Simulation summary

At the HISS level, a MgPdF4(010) slab [Cmmm] (film thickness 10.0 Å) (remark: doubtful: it includes the strain energy of another functional's geometry) shows a surface energy γ of 0.55 J/m^2. At the r2SCAN meta-GGA level, ordered Al0.5In0.5P0.25As0.25Sb0.5 [Amm2] shows a density of 4.694 g cm⁻³, a mean nearest-neighbour distance of 2.550 angstrom, an a-axis length of 4.320 angstrom, a unit-cell parameter b of 8.517 angstrom, a c of 12.17 angstrom and an average nearest-neighbor distance around Al (CN = 4) of 2.564 angstrom. At the r2SCAN meta-GGA level, the V_Si⁰ defect (site 4 of 6) in NbSi3C4 [Pm] (32-atom supercell, referenced to the pure elements) shows a formation enthalpy of 4.00 eV. At the DFT (PBEsol) level, the Ge_Ga defect (14-fold site) in MnCo4Ga3 [R-3m] (substitution level 1/12) shows a substitution energy E_sub of 0.03 eV. According to DFT (PBEsol), the Ru_Co defect in Co4Pt5Ni4 [P-1] (substitution level 1/8) has a DOS near E_F (about ±0.4 eV) of 1.250 states/eV per atom, a spin polarization near E_F of -43.14 %, a total spin magnetic moment of the cell of 21.96 μB and a highest spin moment of any atom of 1.932 μB. According to r2SCAN meta-GGA, the Na_K defect in KInP [C2/m] (substitution level 1/12) has an a-axis length of 10.92 angstrom, a unit-cell parameter b of 4.220 angstrom, a c of 7.657 angstrom, a ⟨d_NN⟩ (dopant site, 4-fold coordination) of 3.183 angstrom and a relative change in volume per atom of -1.026 %. According to DFT (PBEsol), Sr2ZnPAs [P21/m] (remark: doubtful) has a m_e* of 0.51 m0. According to DFT-LDA, LiMnCl3 [R-3] has an elastic modulus C44 of 17.00 GPa, a frequency of the highest optical mode at Γ in the computed cell of 286.8 1/cm, a highest spin moment of any atom of 4.351 μB, a spin-orbit-induced magnetic anisotropy energy (positive for an easy axis) of 0.001 meV atom⁻¹, a MAE density (easy axis if positive) of 0.013 MJ/m³ and an atomic orbital magnetic moment (most magnetic element) of 0.004 μB. According to PET-MAD-S 1.6 (machine-learned potential), In substituting for Sn in KSn2I5 [Fmmm] (1 in 8) has a substitution energy E_sub of 0.17 eV. According to r²SCAN+SOC, Pd2Ag2Zn [I4/mmm] has a DOS near E_F (about ±0.4 eV) of 0.245 states/eV per atom. At the DFT (PBEsol) level, a (110) slab of CoV (thickness t ≈ 10 Å) shows an E_vac − E_F of 4.63 eV. At the MACE-MPA-0 (machine-learned potential) level, Mn2CrGeN [I4/mcm] (remark: doubtful) shows a bulk modulus B_0 of 126 GPa. At the r2SCAN meta-GGA level, the Zn_Se⁰ defect (site 5 of 6) in Cd5ZnSe6 [P3m1] (calculated in a cell of 36 atoms) shows an average outward movement of the atoms coordinating the defect site of 0.024 angstrom and a maximum change in position of a host atom of 0.200 angstrom. At the r2SCAN meta-GGA level, Sc substituting for W in hexagonal WO3 [P6/mmm] (1 in 6) shows an a-axis length of 7.476 angstrom, a c of 3.850 angstrom, a ⟨d_NN⟩ (dopant site, 6-fold coordination) of 2.050 angstrom and a relative change in volume per atom of 4.246 %. According to DFT (PBEsol), a NbRhSb(110) slab [F-43m] (film thickness 8.7 Å) has an IP of 4.57 eV. According to DFT-LDA, HfTa5Ir10 [P2/m] (remark: doubtful: it includes the strain energy of another functional's geometry) has a ΔH_f of -0.63 eV per atom. According to HSE06+D3(BJ), a 2D sheet of ordered HfS1.2Se0.8 [C2/m] (2-layer) has an IP of 6.50 eV. At the WC level, PtCu3 [I4/mmm] shows a DOS near E_F (about ±0.2 eV) of 0.328 states/eV per atom and a mean Fermi speed of 7.437 10⁵ m/s. According to MS1, a Nb2Mo3(110) slab [P4/mmm] (film thickness 9.0 Å) has an E_vac − E_F of 4.36 eV. At the HSE12s level, the (10-11) surface of NiCu2Sn4 [R-3m] (10.8 Å film) (remark: doubtful: it includes the strain energy of another functional's geometry) shows a surface energy γ of 0.72 J/m^2. At the PET-OMat-S (machine-learned potential) level, the (100) surface of TaW [P-1] (10.5 Å film) shows a surface energy γ of 3.02 J/m^2. According to HSE06 hybrid DFT, the Te_Se⁰ defect in ordered CdSe0.4Te0.6 [Imm2] (calculated in a cell of 30 atoms) has a theoretical maximum gap around the Fermi energy of 1.374 eV and a theoretical highest occupied to lowest unoccupied eigenvalue gap of 1.374 eV. When undoped CdSe0.4Te0.6 (alloy) is measured, the band gap is 1.32 eV (minimum of gap versus composition). At the HSE06 hybrid DFT level, the Li_i⁰ defect in MnAt2 [C2/m] (calculated in a cell of 36 atoms) shows a theoretical maximum gap around the Fermi energy of 2.511 eV, a total spin magnetic moment of the cell of 0.997 μB and a highest spin moment of any atom of 4.568 μB. According to HSE06 hybrid DFT, the (11-20) surface of ScZrPSe [R3m] (7.3 Å film) has an E_vac − E_F of 3.41 eV.